First-principles data

Compound, Space group, Theory, Result
In2ErSmSe4, P2/m, r²SCAN+rVV10, electron effective mass along the a axis 0.37 m0; electron effective mass along b 0.67 m0; electron effective mass perpendicular to the ab plane 5.7 m0
SrCuScSe3, P21/m, r²SCAN, electron effective mass along b 0.35 m0; electron effective mass along the a axis 0.52 m0; electron effective mass perpendicular to the ab plane 24 m0
FrCl4, P1, r²SCAN+rVV10, electron effective mass along [110] 0.14 m0
AuHgRb2I6, C2/m, r²SCAN+rVV10, electron effective mass along b 0.34 m0; electron effective mass at 14° from the c axis 5.8 m0; electron mass in a direction 14° away from the perpendicular to the b–c plane 17 m0
YInTeO6, P-31c, r²SCAN, effective mass of electrons in the (001) plane 0.41 m0; m_e*[001] 0.48 m0
SnSr2Te4, Ama2, r²SCAN+rVV10, m_e*[001] 0.28 m0; electron effective mass along the a axis 0.34 m0; electron effective mass along b 0.42 m0
Na2GdIO6, P21/c, r²SCAN, electron effective mass along b 0.71 m0; electron effective mass m_e* at 2° from a 0.76 m0; electron effective mass along a direction 2° from the reciprocal axis c* 0.84 m0
KBr7, Cmcm, r²SCAN+rVV10, electron effective mass along the a axis 3.9 m0; electron effective mass along b 9.4 m0; m_e*[001] 28 m0
Cs2VOF4·H2O, C2/c, r²SCAN+U, effective mass m_n* for electrons 8° away from [10−1] 4.7 m0; effective mass m_n* for electrons 13° away from [101] 11 m0
Rb3NaMn2Br8, P-3m1, r²SCAN+U+rVV10, effective mass of electrons in the (001) plane 0.49 m0; m_e*[001] 0.46 m0
Hg4BeSe5, I-4, r²SCAN+rVV10, effective mass of electrons in the (001) plane 0.028 m0; m_e*[001] 0.032 m0
AcFe2Cl8, P-1, r²SCAN+U+rVV10, electron effective mass along the a axis 19 m0; conduction-band effective mass along the ac-plane normal 29 m0